Calculated properties

SnPu2Cl8 (C2/m, No. 12); HSE06; theoretical smallest valence-to-conduction band separation at the same k-point 3.24 eV
Cd3K2Te4 (Pnma, No. 62); r2SCAN+rVV10; energy spacing of the two uppermost valence bands 0.00 eV
ZrKSe2F (P21/m, No. 11); r2SCAN+rVV10; density of states effective mass for electrons 3.4 m₀; N_C (300 K) 1.6e+20 cm^-3; energy offset of the second conduction band from the first 0.25 eV; hole mass 0.48 m₀; m*_DOS,h 1.8 m₀; hole effective density of states (Nv) at 300 K 6.1e+19 cm^-3
Ni3La2Si2 (P21/c, No. 14); r²SCAN; optical absorption per unit volume of a small spherical particle in water between 400 and 700 nm 18 μm²/μm³; optical absorption per unit volume of a small spherical particle in water between 700 and 1350 nm 5.5 μm²/μm³
GaPdRh (I4mm, No. 107); r²SCAN; enthalpy of formation -0.48 eV/atom
Rb3InSb2 (Ibam); r2SCAN+rVV10 shifted to the HSE06 gap; theoretical energy difference ΔE (absorption onset minus band gap) 0.17 eV; photon energy hν at the 10 per micron onset of direct absorption 1.75 eV; α_dir(589 nm) 13 per μm; theoretical maximum power conversion efficiency of a 0.5 μm thick solar cell from direct absorption 28.0 %
La6Ge2AsS3 (C2/m, No. 12); r2SCAN+rVV10; principal component of the electric field gradient at the germanium site 0.81 ×10²¹ V/m²; quadrupole asymmetry parameter for germanium 0.31; size of the Ge NMR quadrupolar coupling C_Q 3.82 MHz; position of the highest-frequency peak in the germanium NQR spectrum 0.632 MHz; principal component of the electric field gradient at the arsenic site 1.86 ×10²¹ V/m²; quadrupole asymmetry parameter for arsenic 0.52
BiGa5Ba5 (P-6m2, No. 187); r²SCAN; orbital-resolved DOS at E_F for Ba 5d (eV⁻¹ per Ba atom) 0.30; orbital-resolved DOS at E_F for Ga 4s (eV⁻¹ per Ga atom) 0.022; orbital-resolved DOS at E_F for Ga 4p (eV⁻¹ per Ga atom) 0.15; orbital-resolved DOS at E_F for Bi 6s (eV⁻¹ per Bi atom) 0.008; orbital-resolved DOS at E_F for Bi 6p (eV⁻¹ per Bi atom) 0.022
Al2Pt9Pd (P4/mmm, No. 123); r²SCAN; enthalpy of formation -0.49 eV/atom
LaNi2SnP (P4/nmm); r²SCAN; enthalpy of formation -0.78 eV/atom
Ga6Pt9Ca2 (P6/mmm, No. 191); r²SCAN; interband imaginary permittivity ε″ at 0.5 eV 22; interband imaginary permittivity ε″ at 0.75 eV 20; interband imaginary permittivity ε″ at 1 eV 26; interband imaginary permittivity ε″ at 1.25 eV 21; interband imaginary permittivity ε″ at 1.5 eV 17; interband imaginary permittivity ε″ at 2 eV 16
Mo7Nb (P4/mmm, No. 123); r²SCAN; occupation n_4d per Nb atom 4.1; occupied Nb 4d band centre relative to E_F -2.62 eV; occupation n_4d per Mo atom 5.1; occupied Mo 4d band centre relative to E_F -2.77 eV
NiMgO3 (Pnma, No. 62); HSE06; theoretical smallest valence-to-conduction band separation at the same k-point 1.20 eV; theoretical E_gap with SO coupling 1.11 eV; theoretical E_g^dir (with SOC) 1.21 eV
Ag2HgSn2Br6 (P-1); r2SCAN+rVV10; occupation n_5p per Sn atom 1.6; occupation n_4p per Br atom 5.4; occupied Br 4p band centre relative to the VBM -2.60 eV
La2Ni4AgP3 (P-4m2); r²SCAN; orbital-resolved DOS at E_F for La 5d (eV⁻¹ per La atom) 0.44; orbital-resolved DOS at E_F for La 4f (eV⁻¹ per La atom) 0.082; orbital-resolved DOS at E_F for Ni 3d (eV⁻¹ per Ni atom) 0.62; orbital-resolved DOS at E_F for Ag 4d (eV⁻¹ per Ag atom) 0.056; orbital-resolved DOS at E_F for P 3p (eV⁻¹ per P atom) 0.32
Ru2YbSi2 (I4/mmm, No. 139); r²SCAN; orbital-resolved DOS at E_F for Yb 5d (eV⁻¹ per Yb atom) 0.48; orbital-resolved DOS at E_F for Yb 4f (eV⁻¹ per Yb atom) 3.56; orbital-resolved DOS at E_F for Ru 4d (eV⁻¹ per Ru atom) 0.57; orbital-resolved DOS at E_F for Si 3p (eV⁻¹ per Si atom) 0.20
CrSc2F8 (C2/m, No. 12); r2SCAN+U; effective mass of holes in a direction inclined at 24° to [101] 2.5 m₀; b-axis hole mass m_h,b 3.1 m₀
Cu2BaLi2P2 (R-3m, No. 166); r²SCAN; principal component of the electric field gradient at the lithium site -0.01 ×10²¹ V/m²; principal component of the electric field gradient at the barium site -10.6 ×10²¹ V/m²; quadrupole asymmetry parameter for barium 0.00; size of the Ba NMR quadrupolar coupling C_Q 60.8 MHz; position of the highest-frequency peak in the barium NQR spectrum 30.4 MHz; principal component of the electric field gradient at the copper site 9.61 ×10²¹ V/m²
NaAgCrBr6 (P312); r2SCAN+U+rVV10; net spin moment 0.22 μB per atom
AgSc2YO (P4/mmm, No. 123); r²SCAN; bulk modulus B_0 100 GPa
Pt17Co12 (I-43m, No. 217); r²SCAN; occupation n_3d per Co atom 7.6; occupied Co 3d band centre relative to E_F -3.25 eV; occupation n_5d per Pt atom 9.0; occupied Pt 5d band centre relative to E_F -3.64 eV
C5H3ClCuNS (P21/c, No. 14); r2SCAN+SOC; spin splitting ΔE_VB 0.00 meV; valence-band spin-splitting coefficient α 0.00 eV Å; SOC-induced conduction-band spin splitting 0.00 meV; linear spin-splitting coefficient of the conduction band 0.00 eV Å
SrFeCoSi2 (I-4m2); r²SCAN; bulk modulus B_0 66 GPa
Pd6Ba12Sb (Im-3, No. 204); r²SCAN; theoretical VBM–CBM gap 0.00 eV